With r2SCAN meta-GGA, we obtain for niobium dioxide (NbO₂) (P2₁/c) (element: Li) a capacity on filling it with Li of 104 mAh/g.

Calculations on vanadium(V) oxide (V₂O₅) (P2₁/c) (element: Li) with r2SCAN meta-GGA yield a capacity on filling it with Li of 72 mAh/g.

With derived from the filling of voids (a learned potential's choice of filling), we obtain for Nb7O8 (Cmmm) (element: Li) a capacity on filling it with Li of 68 mAh/g.

With derived from the filling of voids (a learned potential's choice of filling), we obtain for ScV6O8 (I-42m) (element: Li) a capacity on filling it with Li of 55 mAh/g.